Simulation summary

Cu2O (Pn-3m), +1.5% uniaxial strain along [110]; MACE-MPA-0 (machine-learned potential); strain-induced change in total energy 0.208 meV/atom; σ (uniaxial, tension positive) 0.338 GPa
low quartz (SiO$_{2}$), -2% uniaxial deformation along [0001]; non-SCC DFTB (tight binding); strain-induced change in total energy 1.048 meV/atom; σ (uniaxial, tension positive) -1.397 GPa
InGa2N3 (Cm), +2% biaxial strain in the (100) plane; SevenNet-0 (machine-learned potential); strain-induced change in total energy 8.147 meV/atom; mean biaxial stress (tension positive) 4.891 GPa
α-GaLiO$_{2}$, -1% uniaxial deformation along [0001]; PW91; strain-induced change in total energy 0.585 meV/atom; σ (uniaxial, tension positive) -2.002 GPa